Computed values

According to HSE06, Pd$_{3}$TiO$_{5}$ (palladium titanium oxide) (P2/m, No. 10) has a volume per atom of 11.6 Å³ per atom.